r²SCAN gives an O atom (bonded to 1 In, 1 Ga and 1 Zn; 2.71 Å from the defect) at an O vacancy holding one H (charge +1; as H on metal; the missing O was bonded to 2 In and 1 Ga; nearest metals Ga at 1.9 Å, In at 2.1 Å, In at 2.5 Å, Ga at 3.5 Å and In at 3.5 Å) in amorphous phase of InGaZnO₄ (270 K/ps quench) (remark: such values missed their lab check; a learned potential made the glass) a C_Q(¹⁷O) of 5.68 MHz and a quadrupolar asymmetry of 0.34.